DFT results

When the (100) surface of ordered Hf0.5Zr0.5Ge (space group Pmmn, orthorhombic) (6.0 Å thin film) is calculated with optB88-vdW, the density of states within about 0.2 eV of the Fermi level is 0.750 states/eV per atom.

We ran revPBE on Sb substituting for Te (site 2 of 4) in PbSn4SeTe4 (space group Fmm2) (1 in 12) (remark: doubtful) and found that its net spin moment of the cell is 0.413 μB and its largest spin moment on one atom is 0.063 μB.

We ran optB88-vdW on InSbTe3 (space group R3m, rhombohedral) (remark: doubtful: it includes the strain energy of another functional's geometry) and found that its energy of formation is -0.17 eV/atom.

When a thin film exposing the (001) face of titanium disilicide (TiSi2) (thickness of about 8 Å, with substitution of the outermost Ti by Zr) is calculated with GGA-PBE, the density of states within about 0.2 eV of the Fermi level is 0.571 states/eV per atom.

We ran GGA-PBE on the (11-20) surface of In3NPAs (space group P3m1) (6.1 Å film) and found that its electron affinity is 4.51 eV.

We ran r²SCAN on Sr4H7F (space group P-43m, cubic) and found that its mean electron mass is 0.58 m_e.

We ran GGA-PBE on Ga3AlAs3Sb (space group P3m1) and found that its volume is 25.4 Å³/atom.

We ran HSE on Hf5AlN8 (space group I-4m2) (far pair) (remark: doubtful: the moment doesn't fit the electron count, so bands are partly filled on this k-mesh) and found that its calculated widest gap near the Fermi level is 2.077 eV, its calculated gap between filled and empty levels is 0.000 eV, its net spin moment of the cell is 0.500 μB and its largest spin moment on one atom is 0.030 μB.

When a thin film exposing the (10-10) face of gallium arsenide (GaAs) (thickness of about 10 Å, with substitution of the outermost As by P) is calculated with GGA-PBE, the calculated smallest direct gap is 1.221 eV.

We ran GGA-PBEsol on the (11-20) surface of BAlAsSb (space group P3m1) (5.6 Å film) and found that its ionization energy is 4.20 eV.

We ran rev-vdW-DF2 on a 2D sheet of GeSiO3 (space group R-3, rhombohedral) (1 layer thick) and found that its cleavage energy is 0.22 J/m2.

When the (11-20) surface of ferroelectric lithium tantalate (10.4 Å thin film) is calculated with TPSS, the ionization energy is 6.66 eV.

We ran LDA (VWN) on the (110) surface of B2 AuMg (space group Pm-3m) (13.8 Å film) and found that its calculated band gap is 0.00 eV.

When a neutral vacant Se site (site 4 of 4) in WSeTe (space group P3m1, trigonal) (vs. pure elements, 36 atoms/cell) is calculated with rev-vdW-DF2, the defect formation energy is 3.35 eV.

When Fe2Co3NiO8 (space group R-3m, rhombohedral) is calculated with GGA-PBE, the net moment is 0.76 μB/atom.

We ran GGA-PBEsol on the (110) surface of PtIn2 (space group Fm-3m, cubic) (6.8 Å thin film) and found that its density of states within about 0.2 eV of the Fermi level is 0.655 states/eV per atom.